{"compound": "clean iridium (111) surface", "system": "ordered monolayer of the phosphonic acid C2H7O3P (R-PO(OH)2 → RPO3H* + ½ H2, R = ethyl), grafting density 5.24 molecules/nm², 1 per simulation cell", "method": "r2SCAN+rVV10 on rev-vdW-DF2 geometries", "remark": "this kind of calculation missed its lab check; such changes were mostly too negative", "work-function modification Δϕ due to the coating [eV]": -2.79}
{"compound": "O2* → 2 O* on Cl-precovered Ru(0001) (5.9 Cl/nm²)", "system": "surface cell area 1.02 nm²", "method": "harmonic transition-state theory on optB88-vdW//rev-vdW-DF2", "remark": "the same calculation in rev-vdW-DF2 missed its lab check on clean surfaces' barriers; any barrier to entering the layer is left out", "log10 γ (reaction probability per gas-phase collision with the surface, no blocking by the layer, 300 °C)": 0.0}
{"compound": "pristine W(110)", "system": "band of the bend of CH bonded to two C and three W (mixed with the C-C stretch of CH bonded to two C and two W; bend of CH bonded to two C and W; the 2nd highest in wavenumber of 3 such; one mode per cell) at the reacting site after the step RuCp2 → Ru(C5H5)* + C5H5*, cell area 1.1 nm²", "method": "r2SCAN+rVV10", "remark": "not checked against measurements; the product may have lower forms", "IR intensity per cell with the field normal to the surface [km/mol]": 0.0}
{"compound": "Pt (platinum)", "space_group": "Fm-3m", "system": "freestanding 1.13 nm (111) film, slab of 5 atomic layers, ordered O adlayer (7.5 atoms/nm²) on the top surface", "method": "RPBE on rescaled PBEsol geometries", "remark": "not checked against measurements", "E_ads per O atom (vs. ½ O2, negative = exothermic, ZPE excluded) [eV]": -0.68}
{"compound": "wurtzite ZnO", "space_group": "P63mc", "system": "P on O's site, net spin 1 μB at charge +2 and 0 μB at charge +1", "method": "HSE06", "remark": "one charge is never the lowest (negative U); such barriers missed their lab check, and real ones can be far lower", "classical e⁻ capture barrier (CCD curve crossing, q_initial = +2) [eV]": 0.11, "Marcus barrier for electron capture in charge state +2 [eV]": 0.08, "Marcus activation energy for hole capture by the defect in charge state +1 [eV]": 0.02}
{"compound": "O vacancy near the interface of SiO2 on the (0001) and (000-1) faces of 4H-SiC", "system": "3.5 Å into the amorphous SiO2 from interface 1, the Si face, (0001), of 4H-SiC against SiO2, total charge +1, reaction: Si-H-Si → Si-Si + H on a nearby anion", "method": "r2SCAN", "remark": "one path at one site in one model; not checked against measurements", "energy barrier from the initial state to the transition state [eV]": 2.54}
{"compound": "the reaction AlI3* → AlI2* + I* on Al-terminated θ-CuAl2(001) precovered with 3.8 (Cp) per nm²", "system": "1.83 nm² cell", "method": "rev-vdW-DF2", "remark": "this method missed its lab check on clean surfaces' barriers; the surface itself rearranges; the search may have missed a lower arrangement of the layer; no saddle, and the path may rise further", "activation energy along the proposed path, from the adsorbed reactant [eV]": 1.70}
{"compound": "polar Pca2₁ HfO2 with cation-site fractions of 6.25% Y and 6.25% Ta", "system": "film orientation (001), biaxial strain 0%, one Hf28Y2Ta2O64 SQS, switching path: uniform, via tetragonal", "method": "HSE06 on r2SCAN+rVV10 geometries", "computed band gap Eg (at the transition state) [eV]": 5.6}
{"compound": "amorphous GaZnO_x (Ga/Zn = 1/5)", "system": "Zn atom (bonded to 4 O; 2.71 Å from the defect) (the higher in coupling of 2 such) at an O vacancy (charge +2; the missing O was bonded to 1 Ga and 2 Zn; nearest metals Ga at 2.4 Å, Zn at 2.7 Å, Zn at 2.7 Å, Zn at 2.7 Å and Zn at 2.8 Å)", "method": "LAK on r2SCAN geometries", "remark": "such values missed their lab check; a learned potential made the glass", "C_Q (e²qQ/h) of ⁶⁷Zn [MHz]": 26.3}
{"compound": "formation of Al(CH3CH(CH2)CH3)3Cl* and NiCl* from Al(CH3CH(CH2)CH3)3* and NiCl2* on the Al termination of Ni2Al3(10-11)", "method": "harmonic transition-state theory on RPBE//rev-vdW-DF2", "remark": "the barrier may be far too high, as the path may not begin at the reactant's lowest pose; only an estimate, as no saddle converged", "log10(kf/s⁻¹) at 200 °C, per site at unit coverages": 5.2, "log10(kf/s⁻¹) at 300 °C, per site at unit coverages": 6.5, "log10(kf/s⁻¹) at 400 °C, per site at unit coverages": 7.4, "log10 of the reverse reaction rate per site in s⁻¹ at unit coverages and 300 °C": 3.7}
{"compound": "a-C:H with a hydrogen content of 36 at.% (simulation cell C96H54)", "system": "reaction C-C + HBr → C-Br + H-C of one molecule with one C-C bond, at one 1.58 Å bond picked for a low transition state, with the attacked C bonded to 4 C, and the leaving C to 1 H and 2 C at angles of 110° and 125° to the bond", "method": "PBE0-D3(BJ) on r2SCAN+rVV10 geometries", "remark": "the glass is a bond-switching model", "computed Eg (Γ point, unreacted cell without the molecule) [eV]": 3.67, "computed supercell band gap at Γ in the product state [eV]": 3.44}
{"compound": "zincblende gallium arsenide", "system": "interstitial tungsten, charge +2, spin 1, about C3v symmetry, nucleus: As with 4 Ga at 2.50 to 2.53 Å and 1 W at 2.78 Å, 2.78 Å from the atom with the most spin, mean of 3 alike", "method": "HSE06", "remark": "the isotropic part lacks core polarization; in a test radical the isotropic part was over 25% off the all-electron value", "A_iso(⁷⁵As) [MHz]": 2.54, "⁷⁵As anisotropic HFCC (A∥ − A_iso)/2 [MHz]": 17.2}
{"compound": "reaction Sc(N(CH3)2)3(g) + SiH4(g) → Sc(N(CH3)2)2(SiH3)(g) + HN(CH3)2(g)", "method": "PBE0-D3(BJ)//ωB97X-D3(BJ)", "remark": "not checked against measurements", "enthalpy of reaction at 298 K [kJ/mol]": 79.7}
{"compound": "amorphous InGaZnO4 with 6.9 OH per nm²", "system": "band of the O-H stretch of OH bonded to two Zn (one mode per cell) at the reacting site after the step O-H* + O-AlMe2* → (O)2AlMe* + CH4 (earlier: AlMe3 monomer binds at O-H and loses Me as CH4), 1.2 nm² cell", "method": "PBEsol", "remark": "one small patch, and a learned potential made the glass; another conformer than in r2SCAN+rVV10; the product may have lower forms", "average length of the bonds undergoing the stretching vibration [Å]": 0.978}
{"compound": "Si(110) surface with each topmost Si atom bonded to one F atom", "system": "etch step (*Si)(*SiF)SiF2 + F2(g) → (*Si)SiF3 + *SiF2 (F2 breaking the Si-Si chain bond; once the site has reacted with 1 F2), 1.25 nm² surface cell", "method": "r2SCAN+rVV10", "remark": "a ligand bridges two atoms, which the equation doesn't show; the molecule's second half may instead land elsewhere or escape", "Δμ⊥ per cell (initial surface → adsorbed products, outward positive) [e Å]": -0.08}
{"compound": "amorphous GaZnO_x (Ga/Zn = 2/1)", "system": "O atom (bonded to 3 Ga and 1 Zn at 1.86 to 2.17 Å), defect-free, melt-quenched sample 6", "method": "r2SCAN with semicore states", "remark": "such values missed their lab check; a learned potential made the glass", "electric quadrupole coupling constant C_Q of the O-17 nucleus [MHz]": -2.02}